Q: What does r2SCAN meta-GGA give for Au₈In₃ in C2/m?
A: The reflectance (450 nm) is 68 %, the reflectance (550 nm) is 75 %, the reflectance (633 nm) is 78 % and the reflectance (650 nm) is 79 %.

Q: What does r2SCAN meta-GGA give for SrCd₂ in Imma?
A: The reflectance (450 nm) is 61 %, the reflectance (550 nm) is 66 %, the reflectance (633 nm) is 68 % and the reflectance (650 nm) is 69 %.

Task: estimate the r2SCAN meta-GGA result for Ni₅InSe in P4/mmm.
Answer: reflectance (450 nm) 46 %, reflectance (550 nm) 62 %, reflectance (633 nm) 65 % and reflectance (650 nm) 66 %

Task: estimate the r2SCAN meta-GGA result for Rh2Zn5 in Pbam.
Answer: reflectance (450 nm) 37 %, reflectance (550 nm) 49 %, reflectance (633 nm) 54 % and reflectance (650 nm) 54 %